We ran r2SCAN+U on monoclinic Mg(VO)₂(PO₄)₂ [C2/m] (at 300 K) and found that its 50% thermal conductivity accumulation frequency at 100 nm grain size is 107 cm^-1 and its 90% thermal conductivity accumulation frequency at 100 nm grain size is 280 cm^-1.
We ran r2SCAN meta-GGA on trigonal BiPtSbO₆ [P3̄1c] (at 600 K) and found that its 50% thermal conductivity accumulation frequency at 100 nm grain size is 66 cm^-1 and its 90% thermal conductivity accumulation frequency at 100 nm grain size is 219 cm^-1.
When cubic AgAlCr₄Se₈ [F4̄3m] (at 600 K) is calculated with r2SCAN meta-GGA, the 50% thermal conductivity accumulation frequency at 100 nm grain size is 44 cm^-1 and the 90% thermal conductivity accumulation frequency at 100 nm grain size is 124 cm^-1.
We ran r2SCAN meta-GGA on MgAuF5 [P-1] (at 300 K) and found that its 50% thermal conductivity accumulation frequency at 100 nm grain size is 65 cm^-1 and its 90% thermal conductivity accumulation frequency at 100 nm grain size is 346 cm^-1.